Computed values

Formula, Space group, Case, Theory, Remark, Result
cubic copper (Cu), No. 225, "60° dislocation with Burgers vector 1/2⟨110⟩, dislocation with b = 1/2⟨110⟩ lying along ⟨110⟩ in the (111) slip plane, periodic dipole model, 22 Å between cores", r2SCAN on PBEsol geometries, not checked against measurements, "total dislocation energy per unit length, core plus elastic 0.540 eV/Å"
silicon (100)-(2×1) surface with one NH2 group and one hydrogen atom per dimer and the groups lined up on one side of the row, -, "band of the symmetric Mo-O stretch of O bonded to Mo (one mode per cell) at the reacting site after the step N-H* + MoO2Cl2 → N-MoO2Cl* + HCl, 1.2 nm² supercell", r2SCAN+rVV10, the product may have lower forms, "ω_harm 999 1/cm; harmonic freq. (deuterated, H → D) 999 1/cm"
"Ge:Si (Fd-3m, 3.12 at.% substitutional, N_Si = 1.4×10²¹ cm⁻³)", -, "neutral dopants in a periodic supercell, undoped r2SCAN lattice parameters, without SOC, CBM taken at L", LAK on r2SCAN geometries, not checked against measurements, E_V(doped) − E_V(undoped) with the host cores aligned -0.021 eV; unfolded spectral weight of the valence band maximum 100 %; fraction of the valence band edge state on silicon 1.9 %; dopant-induced CB edge shift (host-core reference) 0.007 eV; conduction-band-edge spectral weight after doping 99 %; silicon character of the conduction band edge 2.6 %
polar tetragonal (P4mm) PbTiO3(001) slab between the (001) faces of two short-circuited palladium electrodes, -, "17 cation planes thick, ending in TiO2, fcc Pd strained to fit the film, abrupt single-domain model", PBEsol with a finer k-mesh on r2SCAN+rVV10 geometries, "the same calculation in r2SCAN+rVV10 missed its lab check; carriers spilled into the film in r2SCAN+rVV10, so barriers and fields reflect a pinned band edge, not the interface; includes any change in the interface's bonding", switching-induced shift of the electron injection barrier (P away from minus toward the electrode) 0.96 eV
the aqueous cleavage of the Si-O bond of Si(OSiH3)2F-OSiH3 (a cluster model of SiO2) by H2F3⁻, -, "3 further explicit waters, etchant at 1 mol/L, associative path", PBE0-D3(BJ)/SMD//B3LYP-D4, this method missed its lab check, "Gibbs free energy of the reactant complex relative to the separated reactants at 25 °C 32.9 kJ/mol; free energy of TS1 (Si–F formation with H transfer) relative to the isolated reactants at 25 °C 52.1 kJ/mol; G(adduct intermediate) − G(separated reactants) at 25 °C 23.0 kJ/mol; G_rel of the second TS (Si–O bond rupture with 2 H transfers, 25 °C, isolated reactants = 0) 54.4 kJ/mol; G_rel of the product complex (25 °C, reference: infinitely separated reactants) 11.5 kJ/mol"
β-Ga2O3, C2/m, "Sn on Ga's site next to interstitial O, in its lowest form at each charge", HSE06 hybrid DFT, not checked against measurements, "formation energy relative to the unstrained crystal at -1.5% hydrostatic volume strain, charge -1, Fermi energy at the valence band edge 213 meV; formation energy relative to the unstrained crystal at +1.5% hydrostatic volume strain, charge -1, Fermi energy at the valence band edge -207 meV; E_form(ε_biax = -2%) − E_form(ε_biax = 0), (001) plane, q = -1, E_F = E_V 357 meV; E_form(ε_biax = +2%) − E_form(ε_biax = 0), (001) plane, q = -1, E_F = E_V -415 meV; formation energy relative to the unstrained crystal at -1% strain under [100] uniaxial stress, charge -1, Fermi energy at the valence band edge -65 meV; formation energy relative to the unstrained crystal at +1% strain under [100] uniaxial stress, charge -1, Fermi energy at the valence band edge 64 meV"
aqueous oxidation of the Si-H bond of Si(AsH2)(SiH3)(OH)-H (a cluster model of silicon with arsenic) by H2O2, -, "stepwise oxidation mechanism, 3 additional explicit waters, etchant concentration 1 mol/L", PBE0-D3(BJ)/SMD//B3LYP-D4, this method missed its lab check, "effective activation Gibbs energy at 25 °C (maximum rise above the lowest preceding minimum, reactants included) 105.5 kJ/mol; lg(k/s⁻¹) per bond from Eyring theory at 25 °C and c(etchant) = 1 mol/L -5.7"
SiH2I2(a) → SiHI2(a) + H(a) on the Si-terminated (10-12) face of NbSi2, -, -, harmonic transition-state theory on optB88-vdW//rev-vdW-DF2, "the same calculation in rev-vdW-DF2 missed its lab check on barriers; an adsorbate has partly split; it probably has a faster way to split; no saddle, as the path falls straight to the products; further bonds break past the saddle", log10 of the forward rate constant in s⁻¹ at 200 °C 10.0; log10 of the forward rate constant in s⁻¹ at 300 °C 10.5; log10 of the forward rate constant in s⁻¹ at 400 °C 10.9
Al2O3 glass, -, "reaction Al-O + HF → Al-F + H-O of one molecule with one Al-O bond, one typical site with d(Al–O) = 1.79 Å, CN(attacked Al) = 4 O, CN(leaving O) = 3 Al, ∠Al–O–Al = 125° and 134° to this bond, no molecule present yet", r2SCAN+rVV10, a learned potential made the glass, Bader charge on the attacked Al atom 2.49 e; QTAIM charge of the leaving O atom -1.67 e
CH2OH* → HCHO* + H* on Co(0001), -, -, r2SCAN+rVV10//rev-vdW-DF2, not checked against measurements, ΔE_rxn (species adsorbed separately) -0.54 eV
gas-phase reaction HCN → CN + H, -, -, ωB97M(2)//PBE0-D3(BJ), -, reaction enthalpy Δ_rH at T = 298 K 538.5 kJ/mol
adsorbed BCl2 on W(110), -, -, RPBE//rev-vdW-DF2, "the same calculation in rev-vdW-DF2 missed its lab check; some starts fell apart, so it may be short-lived", "ΔE_form with HCl, BH3 and H2 gases as the energy reference -2.36 eV"
"amorphous mixed oxide of indium, gallium and zinc in the atomic proportions 2:1:1", -, "36 In atoms, pristine, quenched model 6", LAK on r2SCAN geometries, "such values missed their lab check, which had only other elements; a learned potential made the glass", mean abs(C_Q) of In-115 over all sites 205 MHz; mean absolute ¹¹⁵In quadrupolar coupling constant C_Q over the 14 sites coordinated by 5 O atoms 213 MHz; mean absolute ¹¹⁵In quadrupolar coupling constant C_Q over the 21 sites coordinated by 6 O atoms 204 MHz
gas-phase reaction CH3CH(CH3)OH → CH3CHOH + CH3, -, -, ωB97M-V//PBE0-D3(BJ), not checked against measurements, reaction enthalpy Δ_rH at T = 298 K 361.1 kJ/mol
3C-SiC, F-43m, "He migration by the interstitial mechanism, path: the lowest for long-range travel, charge 0", r2SCAN meta-GGA, not checked against measurements, migration barrier at a hydrostatic volumetric strain of -1.5% 1.603 eV; migration barrier at a hydrostatic volumetric strain of +1.5% 1.525 eV; diffusion barrier with -2% equibiaxial strain applied in the (001) plane (most favourable orientation) 1.622 eV; diffusion barrier with +2% equibiaxial strain applied in the (001) plane (most favourable orientation) 1.482 eV; E_m under [110] uniaxial stress at -1% strain (most favourable orientation) 1.539 eV; E_m under [110] uniaxial stress at +1% strain (most favourable orientation) 1.503 eV
alpha-quartz SiO2, P3221, "interstitial Fe, net spin 3 μB at charge +1 and 4 μB at charge 0, in a metastable form at charge 0", r2SCAN meta-GGA, "the carrier changes its orbital on the way; from an extrapolated curve; such barriers missed their lab check, and real ones can be far lower", Marcus barrier for electron capture in charge state +1 0.20 eV; Marcus barrier for hole capture in charge state 0 1.15 eV